DFT results

We ran r²SCAN on UCoGa5 (P4/mmm) (remark: without LO-TO splitting) and found that its highest-frequency Γ mode without LO–TO splitting is 262 cm-1.